DFT results

When the reaction HCOOH* → HCO* + OH* on Ir(211) precovered with 1.6 acac per nm² (1.82 nm² cell, acac: acetylacetonate) is calculated with harmonic transition-state theory on RPBE//rev-vdW-DF2 (remark: the layer has a lower arrangement that the search missed; counts from the reactant's rearranged layer; the top may be too high, as its layer is in a higher form than the reactant's; the search may have missed a lower arrangement of the layer; any barrier to entering the layer is left out), the log10(reaction probability per collision from the gas) at 300 °C, site blocking by the layer ignored is -9.8.